MACE-MPA-0+D3(BJ) (machine-learned potential) run on orthorhombic CoNaO2 (Pmmn), +1% uniaxial strain parallel to [001] finished: energy relative to the unstrained cell = 0.497 meV/atom, uniaxial stress, positive in tension = 1.506 GPa
MACE-MPA-0 (machine-learned potential) run on hexagonal Ge2Pt6Si (P-6), (11-20)-plane biaxial strain: -0.8% finished: energy relative to the unstrained cell = 0.460 meV/atom, mean in-plane stress, positive in tension = -0.608 GPa
SevenNet-l3i5 (machine-learned potential) run on monoclinic CoNi2Ru (Cc), -1.2% uniaxial strain parallel to [100] finished: energy relative to the unstrained cell = 1.333 meV/atom, uniaxial stress, positive in tension = -3.143 GPa
PET-OMat-S (machine-learned potential) run on monoclinic Al2CuNi (P2/m), (001)-plane biaxial strain: +1% finished: energy relative to the unstrained cell = 2.016 meV/atom, mean in-plane stress, positive in tension = 2.425 GPa